Calculated properties

α-cristobalite SiO2(101) with 4.9 single silanols per nm², reaction O-Mo(NMe2)3* → O-MoH(NMe2)2* + MeN=CH2 (β-hydride elimination; following O-H* + Mo(NMe2)4 → O-Mo(NMe2)3* + HNMe2; the grafted Mo is bonded to one O of the surface), 1.63 nm² cell by transition-state theory on HSE06-D3(BJ)//r2SCAN+rVV10 (remark: not checked against measurements; the products lie above the transition state) => common logarithm of the reaction rate constant over the barrier (s⁻¹) at T = 100 °C -1.2, common logarithm of the reaction rate constant over the barrier (s⁻¹) at T = 200 °C 1.7, common logarithm of the reaction rate constant over the barrier (s⁻¹) at T = 300 °C 3.6, common logarithm of the reaction rate constant over the barrier (s⁻¹) at T = 400 °C 5.0
clean Mo(110), reaction NH2* → NH* + H* (ligand's decomposition on a metal; following NH3 → NH2* + H), cell cross-section 1.12 nm² parallel to the surface by transition-state theory on r2SCAN+rVV10 => common logarithm of the reaction rate constant over the barrier (s⁻¹) at T = 100 °C 8.3, common logarithm of the reaction rate constant over the barrier (s⁻¹) at T = 200 °C 9.3, common logarithm of the reaction rate constant over the barrier (s⁻¹) at T = 300 °C 9.9, common logarithm of the reaction rate constant over the barrier (s⁻¹) at T = 400 °C 10.4
dimer-reconstructed Ge(100)-(2×1) surface with each dimer atom capped by one Cl, etch step (*Ge)2GeCl2 → the surface without it + GeCl2(g) (GeCl2 leaving; once the site has reacted with 1 HCl), simulation cell with a 1.28 nm² cross-section parallel to the surface by transition-state theory on HSE06-D3(BJ)//r2SCAN+rVV10 with a ωB97M-V cluster correction (remark: r2SCAN+rVV10 missed its lab check on barriers; a lower path may exist; includes the strain of a crowded layer; the products lie above the transition state) => log10(k [s⁻¹]) of the activated step at 25 °C -13.2, log10(k [s⁻¹]) of the activated step at 250 °C -1.3, log10(k [s⁻¹]) of the activated step at 600 °C 5.1
H-terminated Si(110) except at the reaction site, reaction F* + H* → HF(g) (recombinative desorption) at two bonded surface atoms (Ge-F and Ge-H), cell cross-section 1.25 nm² parallel to the surface by transition-state theory on r2SCAN+rVV10 (remark: this method missed its lab check on barriers) => common logarithm of the reaction rate constant over the barrier (s⁻¹) at T = 400 °C -2.3, common logarithm of the reaction rate constant over the barrier (s⁻¹) at T = 600 °C 1.3, common logarithm of the reaction rate constant over the barrier (s⁻¹) at T = 800 °C 3.5, common logarithm of the reaction rate constant over the barrier (s⁻¹) at T = 1000 °C 5.1
amorphous HfO2 with 6.7 OH groups per square nanometer, reaction O-H* + AlCl3 → O-AlCl2* + HCl (first ligand exchange), cell cross-section 1.19 nm² parallel to the surface by transition-state theory on rev-vdW-DF2//r2SCAN+rVV10 (remark: r2SCAN+rVV10 missed its lab check on barriers; a higher saddle may lie on the way; a more strongly bound state lies off this path; one patch of a glass that a learned potential made; the products lie above the transition state) => log10 k (s⁻¹) for barrier crossing from the adsorbed state, 100 °C 2.0, log10 k (s⁻¹) for barrier crossing from the adsorbed state, 200 °C 4.2, log10 k (s⁻¹) for barrier crossing from the adsorbed state, 300 °C 5.7, log10 k (s⁻¹) for barrier crossing from the adsorbed state, 400 °C 6.7
hydroxylated α-Al2O3(0001) with 15.3 bridging OH/nm², reaction O-H* + W(NtBu)2(NMe2)2 → O-W(NtBu)2(NMe2)* + HNMe2 (first ligand exchange), cell cross-section 1.37 nm² parallel to the surface by transition-state theory on HSE06-D3(BJ)//r2SCAN+rVV10 (remark: r2SCAN+rVV10 missed its lab check on barriers; a lower path may exist) => log10 k (s⁻¹) for barrier crossing from the adsorbed state, 100 °C 2.1, log10 k (s⁻¹) for barrier crossing from the adsorbed state, 200 °C 4.1, log10 k (s⁻¹) for barrier crossing from the adsorbed state, 300 °C 5.3, log10 k (s⁻¹) for barrier crossing from the adsorbed state, 400 °C 6.2
pseudomorphic Ge0.875Sn0.125(001)-2×1 on the Ge lattice (−1.9% strain), with co-adsorbed H on sites surrounding the reaction site, reaction Cl* + H* → HCl(g) (recombinative desorption) at the two atoms of one dimer (Ge-Cl and Ge-H), cell cross-section 2.56 nm² parallel to the surface by transition-state theory on rev-vdW-DF2//r2SCAN+rVV10 (remark: r2SCAN+rVV10 missed its lab check on barriers; one random arrangement of the alloy; the products lie above the transition state) => common logarithm of the reaction rate constant over the barrier (s⁻¹) at T = 300 °C 0.9, common logarithm of the reaction rate constant over the barrier (s⁻¹) at T = 400 °C 2.7, common logarithm of the reaction rate constant over the barrier (s⁻¹) at T = 500 °C 4.1
4H-SiC(11-20) that is otherwise covered with H, reaction NH3(g) → NH2* + H* (dissociative adsorption; NH2 goes to the Si atom and H to the C atom) at two bonded surface atoms (bare Si and bare C), cell cross-section 1.07 nm² parallel to the surface by transition-state theory on r2SCAN+rVV10 (remark: this method missed its lab check on barriers) => log10 k (s⁻¹) for barrier crossing from the adsorbed state, 1100 °C 11.3, log10 k (s⁻¹) for barrier crossing from the adsorbed state, 1350 °C 11.5, log10 k (s⁻¹) for barrier crossing from the adsorbed state, 1600 °C 11.7
Si(100)-(2×1), with one F on each dimer atom, etch step (*Si)SiF3 → *SiF + SiF2(g) (SiF2 leaving; once the site has reacted with 2 F2), 1.18 nm² cell by transition-state theory on rev-vdW-DF2//r2SCAN+rVV10 (remark: r2SCAN+rVV10 missed its lab check on barriers; the products lie above the transition state) => log10(k [s⁻¹]) of the activated step at 25 °C -19.6, log10(k [s⁻¹]) of the activated step at 250 °C -5.6, log10(k [s⁻¹]) of the activated step at 600 °C 1.9
β-Ga2O3(010), hydroxylated, terminal OH 5.8 nm⁻², bridging OH 5.8 nm⁻², reaction O-H* + MoO2Cl2 → O-MoO2Cl* + HCl (first ligand exchange), cell cross-section 1.37 nm² parallel to the surface by transition-state theory on r2SCAN+rVV10 (remark: this method missed its lab check on barriers; a higher saddle may lie on the way) => log10 k (s⁻¹) for barrier crossing from the adsorbed state, 100 °C 1.7, log10 k (s⁻¹) for barrier crossing from the adsorbed state, 200 °C 4.0, log10 k (s⁻¹) for barrier crossing from the adsorbed state, 300 °C 5.5, log10 k (s⁻¹) for barrier crossing from the adsorbed state, 400 °C 6.6
otherwise clean Si(001)-2×1 with one Sn atom in the nearest like top site not bonded to the site, reaction H* + H* → H2(g) (recombinative desorption) at the two atoms of one dimer (Si-H and Si-H), cell cross-section 2.36 nm² parallel to the surface by transition-state theory on HSE06-D3(BJ)//r2SCAN+rVV10 (remark: r2SCAN+rVV10 missed its lab check on barriers) => common logarithm of the reaction rate constant over the barrier (s⁻¹) at T = 400 °C -4.1, common logarithm of the reaction rate constant over the barrier (s⁻¹) at T = 600 °C 0.0, common logarithm of the reaction rate constant over the barrier (s⁻¹) at T = 800 °C 2.5, common logarithm of the reaction rate constant over the barrier (s⁻¹) at T = 1000 °C 4.3
GaF3(01-12) at its fivefold site, ligand transfer F* + BCl3 → Cl* + BFCl2, which hands Cl to a top Ga atom (originally bonded to 5 F), 2.01 nm² cell by transition-state theory on rev-vdW-DF2//r2SCAN+rVV10 (remark: r2SCAN+rVV10 missed its lab check on barriers; a lower path may exist; the products lie above the transition state; the saddle may be that of another motion) => log10 k (k in s⁻¹) at 150 °C, starting from the adsorbed state 11.3, log10 k (k in s⁻¹) at 250 °C, starting from the adsorbed state 11.7, log10 k (k in s⁻¹) at 350 °C, starting from the adsorbed state 11.9
β-Si3N4(0001) with 6.0 surface NH2 and 6.0 surface NH species per square nanometre, reaction N-H* + N-SiCl3* → (N)2SiCl2* + HCl (later ligand exchange; following N-H* + SiCl4 → N-SiCl3* + HCl; the grafted Si is bonded to one NH of the surface), cell cross-section 1.50 nm² parallel to the surface by transition-state theory on rev-vdW-DF2//r2SCAN+rVV10 (remark: r2SCAN+rVV10 missed its lab check on barriers) => common logarithm of the reaction rate constant over the barrier (s⁻¹) at T = 100 °C -12.0, common logarithm of the reaction rate constant over the barrier (s⁻¹) at T = 200 °C -7.0, common logarithm of the reaction rate constant over the barrier (s⁻¹) at T = 300 °C -3.7, common logarithm of the reaction rate constant over the barrier (s⁻¹) at T = 400 °C -1.4
hydroxylated monoclinic ZrO2(-111) with 4.5 bridging OH/nm², reaction O-Zr(NEtMe)3* + H2O → O-Zr(NEtMe)2(OH)* + HNEtMe (co-reactant's ligand exchange; following O-H* + Zr(NEtMe)4 → O-Zr(NEtMe)3* + HNEtMe; the grafted Zr is bonded to two O of the surface), cell cross-section 1.33 nm² parallel to the surface by transition-state theory on rev-vdW-DF2//r2SCAN+rVV10 (remark: r2SCAN+rVV10 missed its lab check on barriers; the barrier may be largely the molecule's release from another site) => log10 k (s⁻¹) for barrier crossing from the adsorbed state, 400 °C 6.5
bare GaN(10-10) surface, reaction Mg (adatom) + Ga (top layer) → Mg (top layer) + Ga (adatom) (an adatom's exchange into the top layer), cell cross-section 1.32 nm² parallel to the surface by transition-state theory on ωB97M-V//r2SCAN+rVV10 (remark: not checked against measurements) => common logarithm of the reaction rate constant over the barrier (s⁻¹) at T = 700 °C 9.3, common logarithm of the reaction rate constant over the barrier (s⁻¹) at T = 900 °C 9.9, common logarithm of the reaction rate constant over the barrier (s⁻¹) at T = 1100 °C 10.3
Al(111) with a terrace Br density of 0.9 per nm², etch step *AlBr2 + *Br → AlBr3(g) (the Al is an adatom, and takes Br from the terrace), simulation cell with a 1.10 nm² cross-section parallel to the surface by transition-state theory on r2SCAN+rVV10 (remark: not checked against measurements; the products lie above the transition state) => log10(k [s⁻¹]) from the initial minimum at 25 °C 11.4, log10(k [s⁻¹]) from the initial minimum at 250 °C 11.9, log10(k [s⁻¹]) from the initial minimum at 600 °C 12.2
2×1 H/Ge(001) surface with one P atom dimerized with the first atom, reaction H* + H* → H2(g) (recombinative desorption) at neighbouring atoms of two dimers in one row (Ge-H and Ge-H), no P–H bond, A = 2.56 nm² by transition-state theory on RPBE//r2SCAN+rVV10 (remark: r2SCAN+rVV10 missed its lab check on barriers) => common logarithm of the reaction rate constant over the barrier (s⁻¹) at T = 300 °C 1.5, common logarithm of the reaction rate constant over the barrier (s⁻¹) at T = 400 °C 3.3, common logarithm of the reaction rate constant over the barrier (s⁻¹) at T = 500 °C 4.6
otherwise H-covered diamond(001)-2×1, reaction CH3* → CH2* + H* (decomposition of an adsorbed fragment; the group's H moves to a surface C atom that is bonded to its site) at the two atoms of one dimer (C-CH3 and bare C), cell cross-section 1.01 nm² parallel to the surface by transition-state theory on ωB97M-V//r2SCAN+rVV10 with a CCSD(T) cluster correction (remark: r2SCAN+rVV10 missed its lab check on barriers) => common logarithm of the reaction rate constant over the barrier (s⁻¹) at T = 700 °C 4.6, common logarithm of the reaction rate constant over the barrier (s⁻¹) at T = 900 °C 6.0, common logarithm of the reaction rate constant over the barrier (s⁻¹) at T = 1100 °C 7.0
hydroxylated anatase-phase TiO2 (001), terminal OH site density 4.7 per nm², reaction O-H* + AlMe3 → O-AlMe2* + CH4 (first ligand exchange), cell cross-section 1.28 nm² parallel to the surface by transition-state theory on r2SCAN+rVV10 (remark: this method missed its lab check on barriers) => log10 k (s⁻¹) for barrier crossing from the adsorbed state, 100 °C 9.2, log10 k (s⁻¹) for barrier crossing from the adsorbed state, 200 °C 9.9, log10 k (s⁻¹) for barrier crossing from the adsorbed state, 300 °C 10.4, log10 k (s⁻¹) for barrier crossing from the adsorbed state, 400 °C 10.7
clean AlN(10-10), reaction Sc (adatom) + Al (top layer) → Sc (top layer) + Al (adatom) (an adatom's exchange into the top layer), 1.23 nm² cell by transition-state theory on rev-vdW-DF2//r2SCAN+rVV10 (remark: not checked against measurements) => common logarithm of the reaction rate constant over the barrier (s⁻¹) at T = 1100 °C 7.6, common logarithm of the reaction rate constant over the barrier (s⁻¹) at T = 1350 °C 8.5, common logarithm of the reaction rate constant over the barrier (s⁻¹) at T = 1600 °C 9.1
fully strained Si0.75Ge0.25(001)-(2×1) on the Si lattice, H-covered, in-plane strain −1.0%, reaction H* + H* → H2(g) (recombinative desorption) at neighbouring atoms of two dimers in one row (Ge-H and Ge-H), cell cross-section 2.36 nm² parallel to the surface by transition-state theory on rev-vdW-DF2//r2SCAN+rVV10 (remark: r2SCAN+rVV10 missed its lab check on barriers; one random arrangement of the alloy) => common logarithm of the reaction rate constant over the barrier (s⁻¹) at T = 400 °C 4.5, common logarithm of the reaction rate constant over the barrier (s⁻¹) at T = 600 °C 6.8, common logarithm of the reaction rate constant over the barrier (s⁻¹) at T = 800 °C 8.3, common logarithm of the reaction rate constant over the barrier (s⁻¹) at T = 1000 °C 9.3
RuAl(110) with 4.0 Br per nm² on its terrace, etch step *AlBr2 + *Br → AlBr3(g) (the Al is an adatom, and takes Br from the terrace), simulation cell with a 1.00 nm² cross-section parallel to the surface by transition-state theory on RPBE//r2SCAN+rVV10 (remark: not checked against measurements; its electronic state is in doubt; r2SCAN+rVV10's magnetism here may be an artefact; the products lie above the transition state) => log10(k [s⁻¹]) of the activated step at 25 °C 9.0, log10(k [s⁻¹]) of the activated step at 250 °C 10.4, log10(k [s⁻¹]) of the activated step at 600 °C 11.2